First-principles data

Zn3Cd3S5Te in P3m1 | PET-OMAD-S (machine-learned potential) | G_Hill: 19.38 GPa | Young's modulus E in the Hill approximation: 52.60 GPa | C11: 88.72 GPa | C12: 48.46 GPa | C13: 41.76 GPa | C33: 110.3 GPa
PbTiSr2O6 in Fm-3m | DFT (PBEsol) | G_Hill: 73.62 GPa | Young's modulus E in the Hill approximation: 190.3 GPa | C11: 285.1 GPa | C12: 86.48 GPa | C44: 60.17 GPa
Mg2BaSb2 in P-3m1 | DFT (PBE) | G_Hill: 24.20 GPa | Young's modulus E in the Hill approximation: 59.41 GPa | C11: 69.48 GPa | C12: 20.75 GPa | C13: 20.28 GPa
Heusler GaCo2Mn in Fm-3m | PET-OMat-S (machine-learned potential) | G_Hill: 101.4 GPa | Young's modulus E in the Hill approximation: 260.0 GPa | C11: 278.6 GPa | C12: 158.5 GPa | C44: 144.1 GPa | ν_H: 0.282
Au2Ag2In in P3m1 | PET-OMat-S (machine-learned potential) | G_Hill: 13.46 GPa | Young's modulus E in the Hill approximation: 38.25 GPa | C11: 83.06 GPa | C12: 70.16 GPa | C13: 80.92 GPa | C33: 133.4 GPa
Cu3AgTi4 in Amm2 | EAM (force field) (remark: doubtful: it relaxed to a cell whose proportions differ from the given one's by over 8%) | G_Hill: 27.95 GPa | Young's modulus E in the Hill approximation: 76.47 GPa
Sr2CaRu3O9 in P4/mmm | SevenNet-l3i5 (machine-learned potential) | G_Hill: 52.48 GPa | Young's modulus E in the Hill approximation: 141.2 GPa | C11: 227.7 GPa | C12: 118.5 GPa | C13: 114.5 GPa | C33: 217.2 GPa
W2MoO9 in Cmmm | PET-OMAD-S (machine-learned potential) | G_Hill: 108.0 GPa | Young's modulus E in the Hill approximation: 268.2 GPa | ν_H: 0.241 | isotropic aggregate V_P: 7.522 km s⁻¹ | S-wave velocity of the polycrystalline material: 4.391 km s⁻¹ | elastic Debye temperature θ_D: 587.8 K